DFT results

| Crystal | Space group | Theory | Result |
|---|---|---|---|
| La3Mg2Ag | P4/mmm | DFT-r2SCAN | resistivity times mean free path along worst axis 28.0 ×10⁻¹⁶ Ω m²; spin polarisation of current -4 % |
| rhombohedral Pd$_3$Pb$_2$Se$_2$ | R$\bar{3}$m | DFT-r2SCAN | resistivity times mean free path along worst axis 45.0 ×10⁻¹⁶ Ω m² |
| orthorhombic FePt$_3$ | Cmmm | DFT-r2SCAN | resistivity times mean free path along worst axis 11.3 ×10⁻¹⁶ Ω m²; spin polarisation of current 23 % |
| Y8GaGe5 | I-4 | DFT-r2SCAN | resistivity times mean free path along worst axis 50.2 ×10⁻¹⁶ Ω m² |
| hexagonal SmPdP | P6$_3$/mmc | DFT-r2SCAN | resistivity times mean free path along worst axis 63.5 ×10⁻¹⁶ Ω m² |
| TaCuZn2 | P4mm | DFT-r2SCAN | resistivity times mean free path along worst axis 14.4 ×10⁻¹⁶ Ω m² |
| trigonal LaScNi$_2$Ge$_2$ | P$\bar{3}$m1 | DFT-r2SCAN | resistivity times mean free path along worst axis 18.9 ×10⁻¹⁶ Ω m² |
| orthorhombic ScPdAl$_4$ | Cmcm | DFT-r2SCAN | resistivity times mean free path along worst axis 42.3 ×10⁻¹⁶ Ω m² |
| orthorhombic Ta$_2$NiTeSe$_4$ | Cmcm | r2SCAN+rVV10 | resistivity times mean free path along worst axis 350 ×10⁻¹⁶ Ω m² |
| orthorhombic Mo$_2$RuB$_2$ | Pnnm | DFT-r2SCAN | resistivity times mean free path along worst axis 20.9 ×10⁻¹⁶ Ω m² |
| tetragonal Ti$_5$AgZn$_4$ | P4/mmm | DFT-r2SCAN | resistivity times mean free path along worst axis 69.4 ×10⁻¹⁶ Ω m² |
| Ba2Rh3IrSb4 | P-4m2 | DFT-r2SCAN | resistivity times mean free path along worst axis 67.4 ×10⁻¹⁶ Ω m² |
| tetragonal Sc$_5$NiGa$_4$ | P4/mmm | DFT-r2SCAN | resistivity times mean free path along worst axis 26.1 ×10⁻¹⁶ Ω m² |
| Sc2Bi | I4/mmm | DFT-r2SCAN | resistivity times mean free path along worst axis 28.8 ×10⁻¹⁶ Ω m²; spin polarisation of current 24 % |
| orthorhombic Ta$_2$PtCu | Pmm2 | DFT-r2SCAN | resistivity times mean free path along worst axis 30.2 ×10⁻¹⁶ Ω m² |
| monoclinic NiRu$_2$Ir$_2$ | C2/c | DFT-r2SCAN | resistivity times mean free path along worst axis 12.6 ×10⁻¹⁶ Ω m²; spin polarisation of current -24 % |
| monoclinic Ba$_2$ScZrS$_6$ | P2$_1$/c | r2SCAN+rVV10 | resistivity times mean free path along worst axis 33.5 ×10⁻¹⁶ Ω m² |
| trigonal Y$_2$Pd$_{12}$Sn$_7$ | P$\bar{3}$ | DFT-r2SCAN | resistivity times mean free path along worst axis 29.9 ×10⁻¹⁶ Ω m² |
| tetragonal ZrInBi | P4/nmm | r2SCAN+rVV10 | resistivity times mean free path along worst axis 27.6 ×10⁻¹⁶ Ω m² |
| monoclinic AgAu$_8$Ga$_2$ | C2/m | DFT-r2SCAN | resistivity times mean free path along worst axis 18.6 ×10⁻¹⁶ Ω m² |
| orthorhombic BaIr$_4$Ge$_6$ | Fmm2 | DFT-r2SCAN | resistivity times mean free path along worst axis 223 ×10⁻¹⁶ Ω m² |
| Pd6AgAu2 | C2/m | DFT-r2SCAN | resistivity times mean free path along worst axis 13.9 ×10⁻¹⁶ Ω m² |
| Sc2ZrZnN | P4/mmm | DFT-r2SCAN | resistivity times mean free path along worst axis 26.1 ×10⁻¹⁶ Ω m² |
| monoclinic IrPd$_3$B$_2$ | C2/m | DFT-r2SCAN | resistivity times mean free path along worst axis 19.9 ×10⁻¹⁶ Ω m² |
| SrLaC4 | C2/m | DFT-r2SCAN | resistivity times mean free path along worst axis 44.6 ×10⁻¹⁶ Ω m² |
| orthorhombic Mg$_9$Ni$_4$In$_{11}$ | Cmmm | DFT-r2SCAN | resistivity times mean free path along worst axis 21.0 ×10⁻¹⁶ Ω m² |
| tetragonal Ti$_3$Pd$_5$ | P4/mmm | DFT-r2SCAN | resistivity times mean free path along worst axis 32.2 ×10⁻¹⁶ Ω m² |
| CeCo2Al8 | Pbam | DFT-r2SCAN | resistivity times mean free path along worst axis 63.1 ×10⁻¹⁶ Ω m² |
| hexagonal Mg$_3$Rh$_2$PdSn$_3$ | P$\bar{6}$2m | DFT-r2SCAN | resistivity times mean free path along worst axis 29.6 ×10⁻¹⁶ Ω m² |
| tetragonal Ca$_2$PdGa$_3$Al$_4$ | P$\bar{4}$m2 | DFT-r2SCAN | resistivity times mean free path along worst axis 41.1 ×10⁻¹⁶ Ω m² |
| tetragonal Zr$_2$Ag | P4/nmm | DFT-r2SCAN | resistivity times mean free path along worst axis 18.1 ×10⁻¹⁶ Ω m² |
| LaPt2Sb2 | P21/m | DFT-r2SCAN | resistivity times mean free path along worst axis 44.3 ×10⁻¹⁶ Ω m² |